[r²SCAN+rVV10] otherwise clean Ge(001)-(2×1) surface, reaction CH3* + H* → CH4(g) (recombinative desorption) at neighbouring atoms of two dimers in one row (Ge-CH3 and Sn-H), cell cross-section 2.56 nm² parallel to the surface (remark: this method missed its lab check on barriers): activation energy = 2.42 eV, activation energy of the reverse reaction starting from the adsorbed products = 2.08 eV